{"compound": "amorphous form of Ga2O3", "system": "metal with the most spin at interstitial H (charge 0; with a neutral H atom or a hole on O)", "method": "HSE06 on r2SCAN geometries", "remark": "not checked against measurements; a learned potential made the glass; this method's Ga and In couplings were 30 to 70% too small in two measured radicals; the isotropic part lacks core polarization; such forms are almost never the stable ones; some sites aren't minima in HSE06; some sites ionize in HSE06", "isotropic ⁶⁹Ga hyperfine coupling (mean over 7 sites where that is Ga) [MHz]": -65.0, "isotropic ⁶⁹Ga hyperfine coupling (lowest of 7 sites where that is Ga) [MHz]": -225, "isotropic ⁶⁹Ga hyperfine coupling (highest of 7 sites where that is Ga) [MHz]": 133, "scatter (1σ) of the isotropic ⁶⁹Ga hyperfine coupling (over 7 sites where that is Ga) [MHz]": 127}
{"compound": "a-GaZnO (Ga:Zn = 2:1)", "system": "Ga atom (neighbours O at 1.79, 1.82, 1.86 and 1.88 Å; nearest metal Ga at 3.10 Å; 4.55 Å from the defect) at an O vacancy (charge +1; the missing O was bonded to 2 Ga and 2 Zn; nearest metals Ga at 1.8 Å, Zn at 2.1 Å, Ga at 2.4 Å, Zn at 2.5 Å and Ga at 3.4 Å)", "method": "LAK on r2SCAN geometries", "remark": "not checked against measurements; a learned potential made the glass; the isotropic part lacks core polarization; this form is never the stable one in HSE06", "isotropic ⁶⁹Ga hyperfine coupling [MHz]": 60.9, "principal ⁶⁹Ga hyperfine value (smallest in size) [MHz]": 57.7, "principal ⁶⁹Ga hyperfine value (middle in size) [MHz]": 58.0, "principal ⁶⁹Ga hyperfine value (largest in size) [MHz]": 67.1}
{"compound": "amorphous In-Ga oxide (In:Ga = 1:5)", "system": "Ga atom (neighbours O at 1.83, 1.84, 1.85 and 1.86 Å; nearest metal Ga at 3.01 Å; 6.86 Å from the defect) at an O vacancy holding one H (charge 0; as H on metal; the missing O was bonded to 1 In and 2 Ga; nearest metals Ga at 1.8 Å, In at 2.1 Å, Ga at 2.7 Å, Ga at 3.5 Å and Ga at 3.6 Å)", "method": "r2SCAN", "remark": "not checked against measurements; a learned potential made the glass; it may ionize in a larger cell; this method's Ga and In couplings were 30 to 70% too small in two measured radicals; the isotropic part lacks core polarization; this form is never the stable one in HSE06", "isotropic ⁶⁹Ga hyperfine coupling [MHz]": 260, "principal ⁶⁹Ga hyperfine value (smallest in size) [MHz]": 256, "principal ⁶⁹Ga hyperfine value (middle in size) [MHz]": 257, "principal ⁶⁹Ga hyperfine value (largest in size) [MHz]": 267}
{"compound": "amorphous indium gallium zinc oxide with an atomic ratio of In:Ga:Zn = 1:3:6", "system": "Ga atom (neighbours O at 1.79, 1.86, 1.88 and 1.88 Å; nearest metal Zn at 2.83 Å; 2.54 Å from the defect) at interstitial H (charge 0; as H on metal; nearest metals Ga at 1.8 Å, Ga at 2.5 Å, Zn at 2.7 Å, Zn at 3.1 Å and Zn at 3.3 Å)", "method": "LAK on r2SCAN geometries", "remark": "a learned potential made the glass; the isotropic part lacks core polarization; this form is never the stable one in HSE06", "isotropic ⁶⁹Ga hyperfine coupling [MHz]": -41.2, "principal ⁶⁹Ga hyperfine value (smallest in size) [MHz]": -39.9, "principal ⁶⁹Ga hyperfine value (middle in size) [MHz]": -41.3, "principal ⁶⁹Ga hyperfine value (largest in size) [MHz]": -42.5}
{"compound": "a-GaZnO (Ga:Zn = 5:1)", "system": "Ga atom (neighbours O at 1.86, 1.86, 1.88 and 1.89 Å; nearest metal Ga at 3.09 Å; 4.24 Å from the defect) at an O vacancy (charge +1; the missing O was bonded to 2 Ga and 2 Zn; nearest metals Ga at 1.8 Å, Zn at 2.0 Å, Zn at 2.2 Å, Ga at 2.3 Å and Ga at 3.2 Å)", "method": "r2SCAN", "remark": "not checked against measurements; a learned potential made the glass; this method's Ga and In couplings were 30 to 70% too small in two measured radicals; the isotropic part lacks core polarization; this form is never the stable one in HSE06", "isotropic ⁶⁹Ga hyperfine coupling [MHz]": 86.2, "principal ⁶⁹Ga hyperfine value (smallest in size) [MHz]": 84.1, "principal ⁶⁹Ga hyperfine value (middle in size) [MHz]": 84.3, "principal ⁶⁹Ga hyperfine value (largest in size) [MHz]": 90.2}
{"compound": "amorphous InGaZnO4 cooled from the melt at 270 K/ps", "system": "Ga atom (neighbours O at 1.86, 1.87, 1.88 and 1.89 Å; nearest metal Ga at 3.10 Å; 4.35 Å from the defect) at an O vacancy holding one H (charge 0; as H on metal; the missing O was bonded to 2 In and 1 Ga; nearest metals In at 2.0 Å, Zn at 2.2 Å, Zn at 2.6 Å, Zn at 2.7 Å and Ga at 2.9 Å)", "method": "r2SCAN", "remark": "not checked against measurements; a learned potential made the glass; it may ionize in a larger cell; this method's Ga and In couplings were 30 to 70% too small in two measured radicals; the isotropic part lacks core polarization", "isotropic ⁶⁹Ga hyperfine coupling [MHz]": 49.0, "principal ⁶⁹Ga hyperfine value (smallest in size) [MHz]": 47.8, "principal ⁶⁹Ga hyperfine value (middle in size) [MHz]": 48.1, "principal ⁶⁹Ga hyperfine value (largest in size) [MHz]": 51.2}
{"compound": "a-InGaO (In:Ga = 1:2)", "system": "Ga atom (neighbours O at 1.92, 1.96, 1.98, 2.00, 2.00 and 2.05 Å; nearest metal Ga at 2.86 Å; 4.53 Å from the defect) at an O vacancy (charge +1; the missing O was bonded to 2 In and 1 Ga; nearest metals Ga at 1.9 Å, In at 2.1 Å, In at 2.7 Å, Ga at 3.5 Å and Ga at 3.5 Å)", "method": "LAK on r2SCAN geometries", "remark": "not checked against measurements; a learned potential made the glass; the isotropic part lacks core polarization; this form is never the stable one in HSE06", "isotropic ⁶⁹Ga hyperfine coupling [MHz]": 26.4, "principal ⁶⁹Ga hyperfine value (smallest in size) [MHz]": 25.4, "principal ⁶⁹Ga hyperfine value (middle in size) [MHz]": 25.6, "principal ⁶⁹Ga hyperfine value (largest in size) [MHz]": 28.1}
{"compound": "amorphous indium gallium zinc oxide with an atomic ratio of In:Ga:Zn = 1:3:2", "system": "Ga atom (neighbours O at 1.82, 1.83 and 1.86 Å; nearest metal Ga at 3.03 Å; 1.84 Å from the defect) with the most spin in its sphere at an O vacancy (charge +1; the missing O was bonded to 3 Ga; nearest metals Ga at 1.7 Å, Ga at 1.8 Å, Ga at 1.9 Å, Zn at 3.5 Å and Zn at 3.5 Å)", "method": "LAK on r2SCAN geometries", "remark": "not checked against measurements; a learned potential made the glass; the isotropic part lacks core polarization; this form is never the stable one in HSE06", "isotropic ⁶⁹Ga hyperfine coupling [MHz]": 1031, "principal ⁶⁹Ga hyperfine value (smallest in size) [MHz]": 968, "principal ⁶⁹Ga hyperfine value (middle in size) [MHz]": 969, "principal ⁶⁹Ga hyperfine value (largest in size) [MHz]": 1156}
{"compound": "a-InGaO (In:Ga = 1:1)", "system": "Ga atom (neighbours O at 1.86, 1.87, 1.90, 1.94 and 2.22 Å; nearest metal Ga at 3.15 Å; 4.26 Å from the defect) at an O vacancy holding one H (charge 0; as H on metal; the missing O was bonded to 3 In; nearest metals In at 1.9 Å, In at 2.1 Å, Ga at 3.2 Å, In at 3.3 Å and In at 3.5 Å)", "method": "LAK on r2SCAN geometries", "remark": "not checked against measurements; a learned potential made the glass; it may ionize in a larger cell; the isotropic part lacks core polarization; this form is never the stable one in HSE06", "isotropic ⁶⁹Ga hyperfine coupling [MHz]": 93.0, "principal ⁶⁹Ga hyperfine value (smallest in size) [MHz]": 88.0, "principal ⁶⁹Ga hyperfine value (middle in size) [MHz]": 89.0, "principal ⁶⁹Ga hyperfine value (largest in size) [MHz]": 101}
{"compound": "a-GaZnO (Ga:Zn = 1:1)", "system": "Ga atom (neighbours O at 1.84, 1.84, 1.85 and 1.95 Å; H at 1.96 Å; nearest metal Zn at 2.84 Å; 1.96 Å from the defect) at an O vacancy holding one H (charge 0; as H on metal; the missing O was bonded to 1 Ga and 2 Zn; nearest metals Ga at 1.6 Å, Zn at 1.7 Å, Zn at 2.3 Å, Ga at 3.2 Å and Ga at 3.4 Å)", "method": "HSE06 on r2SCAN geometries", "remark": "not checked against measurements; a learned potential made the glass; this method's Ga and In couplings were 30 to 70% too small in two measured radicals; the isotropic part lacks core polarization; this form is never the stable one in HSE06", "isotropic ⁶⁹Ga hyperfine coupling [MHz]": -19.6, "principal ⁶⁹Ga hyperfine value (smallest in size) [MHz]": -15.3, "principal ⁶⁹Ga hyperfine value (middle in size) [MHz]": -21.5, "principal ⁶⁹Ga hyperfine value (largest in size) [MHz]": -22.2}
{"compound": "amorphous indium gallium zinc oxide with an atomic ratio of In:Ga:Zn = 1:4:1", "system": "Ga atom (neighbours O at 1.78, 1.85 and 1.85 Å; nearest metal In at 3.01 Å; 1.67 Å from the defect) at an O vacancy (charge +1; the missing O was bonded to 1 In, 1 Ga and 1 Zn; nearest metals Ga at 1.7 Å, In at 2.0 Å, Zn at 2.5 Å, Ga at 3.2 Å and Ga at 3.5 Å)", "method": "LAK on r2SCAN geometries", "remark": "not checked against measurements; a learned potential made the glass; the isotropic part lacks core polarization; this form is never the stable one in HSE06", "isotropic ⁶⁹Ga hyperfine coupling [MHz]": 750, "principal ⁶⁹Ga hyperfine value (smallest in size) [MHz]": 693, "principal ⁶⁹Ga hyperfine value (middle in size) [MHz]": 697, "principal ⁶⁹Ga hyperfine value (largest in size) [MHz]": 859}
{"compound": "a-InGaO (In:Ga = 2:1)", "system": "Ga atom (neighbours O at 1.85, 1.90, 1.93, 1.94 and 2.02 Å; nearest metal In at 3.02 Å; 2.66 Å from the defect) at interstitial H (charge 0; as H on metal; nearest metals In at 2.1 Å, Ga at 2.7 Å, In at 2.8 Å, In at 3.2 Å and Ga at 3.2 Å)", "method": "HSE06 on r2SCAN geometries", "remark": "a learned potential made the glass; the structure isn't a minimum in HSE06; this method's Ga and In couplings were 30 to 70% too small in two measured radicals; the isotropic part lacks core polarization; this form is never the stable one in HSE06", "isotropic ⁶⁹Ga hyperfine coupling [MHz]": -35.3, "principal ⁶⁹Ga hyperfine value (smallest in size) [MHz]": -34.3, "principal ⁶⁹Ga hyperfine value (middle in size) [MHz]": -35.3, "principal ⁶⁹Ga hyperfine value (largest in size) [MHz]": -36.4}